[r2SCAN+rVV10] trigonal Pb₃Hf₂SnO₉ [No. 156], antimony-on-lead substitution (Sb(Pb)) (site 3 of 3), 1 of 9 replaced: substitution energy = 2.60 eV
[B1WC] cubic Sr₃SbBr₃ [No. 221], neutral antimony-on-bromine antisite (Sb(Br)), periodic cell with 28 atoms: calculated largest spacing between adjacent energy levels near the Fermi level = 0.793 eV, net spin magnetisation per cell = 2 Bohr magnetons, maximum spin magnetic moment on a single atom = 0.736 Bohr magnetons
[r2SCAN meta-GGA] tetragonal molybdic anhydride [No. 129]: density ρ = 4.213 g cm⁻³, avg. NN distance rNN = 1.798 Å, unit cell dimension a = 5.261 Å, cell length c = 4.099 Å, mean Mo–neighbor distance (6 nearest neighbors) = 1.945 Å [observed: MoO3 (molybdite, orthorhombic, Pnma): density = 4.692 g/cm³ (294 K)]
[HSE06 hybrid DFT] triclinic Mg₃CdZn₂Te₆ [No. 1], antimony-on-tellurium substitution (Sb(Te)) (site 5 of 6), 1 of 24 replaced: substitution energy = 2.30 eV
[DFT (PBEsol)] hexagonal Zn₄Al₃ [No. 176], neutral aluminum-on-zinc antisite (Al(Zn)) (next to 3 Al and 9 Zn), periodic cell with 28 atoms: electronic density of states near the Fermi level (within about 0.4 eV) = 0.358 states/eV per atom
[HSEsol] tetragonal TaPd₂ [No. 139], (001) surface, thickness t = 12.5 Å (remark: doubtful: it includes the strain energy of another functional's geometry): γ_surf = 2.48 J/m²
[r2SCAN meta-GGA] CuGa2Te4 [I-42m], neutral Cu vacancy, 35-atom cell: electronic density of states near the Fermi level (within about 0.4 eV) = 0.345 states/eV per atom
[r2SCAN+D3(BJ)] monoclinic WMo₂SnS₈ [No. 6], nanosheet, 1L: calculated E_gap = 0.00 eV
[HSE06 hybrid DFT] monoclinic Y₄Ag₄SeS₃Te₄ [No. 8] (remark: doubtful: it includes the strain energy of another functional's geometry): alloy formation enthalpy from the R3̄m parent compounds YAgSeTe and YAgSTe = 3.531 meV per atom
[HSE06 hybrid DFT] tetragonal FeCo₂Pt [No. 119]: total magnetic moment per atom = 1.83 μ_B/atom
[SevenNet-l3i5 (machine-learned potential)] TlSe-type In₀.₅Ga₀.₅Te [No. 140], cadmium-on-indium substitution (Cd(In)), 1 of 8 replaced: substitution energy = 0.38 eV
[MS0] tetragonal Rb₂TeO₂F₄ [No. 87], neutral rubidium monovacancy (V(Rb)), periodic cell with 36 atoms: calculated largest spacing between adjacent energy levels near the Fermi level = 3.901 eV, calculated HOMO-LUMO gap = 0.000 eV
[AK13] akimotoite (magnesium metasilicate) [No. 148]: calculated largest spacing between adjacent energy levels near the Fermi level = 7.991 eV, calculated HOMO-LUMO gap = 7.991 eV [observed: MgSiO3 (enstatite, Pbca): band gap = 8.8 eV (300 K, normal-incidence specular reflectance)]
[PET-OMat-S (machine-learned potential)] AgHg2InS4 [Cm], Cu substituting for Hg (site 1 of 2), 1 in 8: substitution energy = 0.03 eV
[DFT-LDA] tetragonal K₂HgSnSe₄ [No. 121], (100) surface, thickness t = 12.0 Å: IP = 5.67 eV
[r2SCAN+D3(BJ)] orthorhombic Ca₅Ag₃ [No. 69]: electronic density of states near the Fermi level (within about 0.4 eV) = 0.650 states/eV per atom